Computed values

PBEsol gives ordered ZnSn$_{0.5}$Ge$_{0.5}$O$_{3}$ (space group R3) (ε_[0001] = +3%, uniaxial) an average electron effective mass of 0.19 mₑ.
GFN1-xTB (tight binding) gives 3C-GeC (under biaxial strain of -2.25% in the (110) plane) an average electron effective mass of 0.35 mₑ.
LDA gives WCrO6 (space group P21/m) (+1% biaxial strain in the (001) plane) an average electron effective mass of 1.22 mₑ.
optB88-vdW predicts that AlB2N3 (space group Fmm2) has an average electron effective mass of 0.62 mₑ.
PBEsol gives GaBPAs (space group R3m) an average electron effective mass of 0.31 mₑ.
PBEsol predicts that Na$_{3}$BN$_{2}$ (space group P2$_{1}$/c) (under biaxial strain of +1.6% in the (100) plane) has an average electron effective mass of 0.45 mₑ.
PBEsol gives YGa$_{2}$InN$_{4}$ (space group I-4m2) (remark: doubtful: the gap is so narrow that the bands may be inverted) an average electron effective mass of 0.06 mₑ.
PBE+D3(BJ) predicts that ordered Ga$_{0.25}$Al$_{0.75}$BN$_{2}$ (space group Pmm2) has an average electron effective mass of 0.63 mₑ.
AM05 predicts that Li3AlH6 (space group R-3) (+3% uniaxial strain along [0001], other dimensions held) has an average electron effective mass of 0.62 mₑ.
PBEsol gives 24R-SiC (under biaxial strain of -3% in the (0001) plane) an average electron effective mass of 0.55 mₑ. Experiment gives unstrained SiC (α, wurtzite, P63mc) an electron mass of 0.6 m_e.
PBEsol+U gives Pb$_{2}$CuO$_{2}$Br (space group R-3m) an average electron effective mass of 0.56 mₑ.
PBEsol gives AgBiSeTe (space group R3m) (under biaxial strain of +2.4% in the (11-20) plane) (remark: doubtful: the k-points may have missed a band edge, or a crossing of bands) an average electron effective mass of 0.37 mₑ.
r²SCAN predicts that ordered Sn$_{0.25}$Ge$_{0.25}$Si$_{0.5}$O$_{2}$ (space group Imm2) (ε_[010] = +1.5%, uniaxial) has an average electron effective mass of 0.32 mₑ.
PBE gives cubic SrF$_{2}$ (under biaxial strain of -0.8% in the (110) plane) an average electron effective mass of 0.51 mₑ.
PBEsol predicts that In$_{2}$Al$_{5}$AsSb$_{4}$P$_{2}$ (space group Cm) (ε_[100] = +1%, uniaxial) has an average electron effective mass of 0.09 mₑ.
rev-vdW-DF2 gives B$_{6}$N$_{5}$P (space group R32) (P = 2 GPa) an average electron effective mass of 0.72 mₑ.
PBEsol predicts that ordered Ba$_{0.5}$Sr$_{0.5}$TiO$_{3}$ (space group Fm-3m) (ε_[111] = -1.5%, uniaxial) has an average electron effective mass of 0.55 mₑ.
LDA gives ordered W$_{0.5}$Mo$_{0.5}$Te$_{2}$ (space group P-6m2) (under biaxial strain of -1.5% in the (0001) plane) an average electron effective mass of 0.42 mₑ.
mBJ predicts that CdAlGaS$_{4}$ (space group I-4) (under biaxial strain of -3% in the (110) plane) has an average electron effective mass of 0.33 mₑ.
PBE predicts that KLaSn$_{2}$O$_{6}$ (space group P4/mmm) (+1.5% (001) biaxial strain, out-of-plane dimension fixed) has an average electron effective mass of 0.17 mₑ.
optB86b-vdW gives KZnLuH$_{6}$ (space group P3m1) an average electron effective mass of 0.40 mₑ.
r²SCAN predicts that Sc$_{2}$NAs (space group P3m1) has an average electron effective mass of 1.03 mₑ.
PBE predicts that LuBiAl$_{2}$O$_{6}$ (space group R3) (under biaxial strain of -1.2% in the (0001) plane) has an average electron effective mass of 0.46 mₑ.
PBE predicts that ordered MgS$_{0.25}$Se$_{0.25}$Te$_{0.5}$ (space group Pm) (P = 1.5 GPa) has an average electron effective mass of 0.21 mₑ.
PBE predicts that Y3ScO6 (space group R3) has an average electron effective mass of 1.28 mₑ.
PBE gives ordered Cd$_{0.5}$Zn$_{0.5}$WO$_{4}$ (space group P2) (under biaxial strain of +1.5% in the (100) plane) (remark: doubtful) an average electron effective mass of 2.04 mₑ.
PBE gives Cu2ScAlO4 (space group C2/m) (+1% uniaxial strain along [010]) an average electron effective mass of 0.63 mₑ.
PBE+D3(BJ) gives ordered Mg$_{0.25}$Cd$_{0.25}$Zn$_{0.5}$S (space group Cm) an average electron effective mass of 0.18 mₑ.
AM05 predicts that CaTiMoO$_{6}$ (space group P312) has an average electron effective mass of 2.31 mₑ.
optB88-vdW gives TiO2-II (space group Pbcn) (+0.8% uniaxial strain along [001]) (remark: doubtful: the differences between the cells may be largely numerical noise or rounding) an average electron effective mass of 2.05 mₑ. Experiment gives unstrained TiO2 (anatase, I41/amd) an electron mass of 1 m_e (smallest effective mass, slightly oxygen-deficient).
PBE predicts that ScGa$_{2}$AlO$_{6}$ (space group R-3) (R-3 chemical order, 100% hetero-pairs) has an average electron effective mass of 0.36 mₑ.
PBE gives ZnSnO$_{3}$ (space group R3c) (under biaxial strain of -1.2% in the (0001) plane) an average electron effective mass of 0.18 mₑ.